PET-MAD-S 1.6 (machine-learned potential) predicts that a neutral Ge vacancy in V6GeSb [Pm-3] (32-atom cell, from the pure elements) has a defect formation energy of 4.97 eV.

HSEsol gives the (11-20) surface plane of W2MoCrN4 [P-6m2, no. 187] (5.6 Å film) a calculated band-gap energy of 0.00 eV.

r2SCAN+D3(BJ)-ATM+SOC gives the point defect S_{C} (next to 6 Ti) in Ti3NbC2N2 [R3m, no. 160] (1 in 8) an average DOS within approximately ±0.4 eV of the Fermi level of 0.356 states/eV per atom.

HSE gives Rb2Cs2Au8AsP3 [C222] a median optical excitation energy of 3.372 eV.

HSE gives ScFe2SnO6 [R3, no. 146] an average DOS within approximately ±0.4 eV of the Fermi level of 0.026 states/eV per atom, a spin polarisation of the electronic states near the Fermi level of -16.83 % and a largest atomic spin magnetic moment of 4.111 μ_B.

HSE predicts that the (10-10) surface plane of Ru4Rh [P-3m1, no. 164] (9.3 Å film) (remark: doubtful: it includes the strain energy of another functional's geometry) has a surface energy of 3.15 J m-2.

AM05 predicts that the point defect V_{Hg}× in MgSn2HgTe4 [P2/m, no. 10] (32-atom cell, from the pure elements) (remark: doubtful: it includes the strain energy of another functional's geometry) has a defect formation energy of 0.17 eV.

r²SCAN gives the point defect Zr_{W} in hexagonal Laves phase Be2W (1 in 12) a ΔE_sub of 1.42 eV.

EAM (force field) predicts that the (100) surface of WFePt2 [I4/mmm] (3.8 Å film) has a surface energy of 2.58 J m-2.

DSH predicts that Mg3SeS2 [Pm, no. 6] has a calculated band-gap energy of 4.91 eV.

GGA-PBEsol gives ZrFe3Ge2 [P63/mmc, no. 194] an average DOS within approximately ±0.4 eV of the Fermi level of 0.626 states/eV per atom, a spin polarisation of the electronic states near the Fermi level of -7.26 % and a largest atomic spin magnetic moment of 2.580 μ_B.

GGA-PBEsol predicts that BaMgAu2 [R-3m] has a Debye temperature from elastic constants of 177.8 K.